Computed values

[DFT-HSE06] Mg2MoPd9 [#123]: electronic density of states near the Fermi level (within about 0.4 eV) = 0.481 states/eV per atom
[r2SCAN+D3(BJ)] BSe [#164], isolated sheet, 2-layer (remark: doubtful: the cell may not be fully relaxed): ionisation energy = 5.4 eV
[DFT-PBEsol] Ni3CuAl4 [#47], neutral Al vacancy (V_Al) (next to 4 Cu and 4 Ni), supercell of 32 atoms: electronic density of states near the Fermi level (within about 0.4 eV) = 0.377 states/eV per atom
[DFT-r2SCAN] Zr6Al2P [P31m], neutral Al-on-P antisite, 54-atom cell: mean radial displacement of the defect's first coordination shell (positive outward) = 0.060 Å, maximum displacement of a host atom from its unrelaxed position = 0.084 Å
[DFT-r2SCAN] CsIBr2 [#166], (10-10) slab, thickness t = 14.8 Å: surface formation energy = 0.1 J m⁻²
[HLE16] ordered CdS0.75Se0.25 [#6], neutral Cd vacancy (V_Cd) (site 2 of 4), supercell of 32 atoms: computed largest gap near EF = 2.520 eV, computed electronic gap between occupied and empty levels = 0.000 eV
[PET-MAD-S 1.6 (machine-learned potential)] BaScB2O6 [#148], Si on the B site (Si_B), on 1 of 8 sublattice sites: substitution energy E_sub = -1.7 eV
[DFT-HSE06] Ti6V6MnCu2 [#69] (remark: doubtful: it includes the strain energy of another functional's geometry): enthalpy of formation = 0.1 eV per atom
[DFT-PBEsol] AgC2N2H4S [#2], Cd on the Ag site (Cd_Ag), on 1 of 6 sublattice sites: substitution energy E_sub = 0.7 eV
[HISS] SnO2 [#62], (001) slab, thickness t = 5.6 Å: computed energy gap = 3.7 eV [lab value: SnO2 (P42/mnm): band gap 3.6 eV (n-type)]
[rMS-RPBEl] Mn2Ga2Si [#164], (10-10) slab, thickness t = 10.4 Å: total magnetic moment per atom = 1.0 μ_B/atom
[DFT-PBEsol] Y4AgZn [P4/mmm], (110) surface, 12.5 Å film: surface formation energy = 1.0 J m⁻²
[SOGGA] bcc Ta, substitutional Cr atom (Cr_Ta), on 1 of 32 sublattice sites: electronic density of states near the Fermi level (within about 0.4 eV) = 1.241 states/eV per atom
[DFT-HSE06] Ag4Hg3Sn2Se9 [P1], Cu substituting for Hg (site 1 of 3), 1 in 6: computed electronic gap between occupied and empty levels = 0.000 eV
[DFT-r2SCAN] Cr6Rh5Pt [#71], (001) slab, thickness t = 5.6 Å: computed energy gap = 0.0 eV
[DFT (LDA)] Ca2Zn3 [#71], Al on the Zn site (Al_Zn) (site 1 of 2), 16.7% Al-doped: electronic density of states near the Fermi level (within about 0.4 eV) = 0.525 states/eV per atom